When H at an interstitial site in amorphous Ga-Zn oxide (Ga:Zn = 1:5 at. ratio) (simulation cell of 150 atoms, sample ID 1) is calculated with HISS + transition-state theory with r2SCAN prefactors (remark: a learned potential made the glass; the activation energy is too high, to judge by measurements), the log10 of the pre-exponential factor of the diffusion coefficient in cm²/s, q = +1, from 100 to 400 °C is -0.8.
We ran HSE06 (relaxed in HSE06) + transition-state theory with r2SCAN prefactors on interstitial H in amorphous In-Ga oxide (In:Ga = 1:5) (180-atom sample no. 3) (remark: a learned potential made the glass; the activation energy is too high, to judge by measurements) and found that its log10 of the pre-exponential factor of the diffusion coefficient in cm²/s, q = +1, from 100 to 400 °C is -0.8.
When H interstitial in amorphous In-Ga-Zn-O (In:Ga:Zn = 2:1:1) (simulation cell of 171 atoms, sample ID 3) is calculated with HISS + transition-state theory with r2SCAN prefactors (remark: a learned potential made the glass; the activation energy is too high, to judge by measurements), the log10 of the pre-exponential factor of the diffusion coefficient in cm²/s, q = +1, from 100 to 400 °C is 0.3.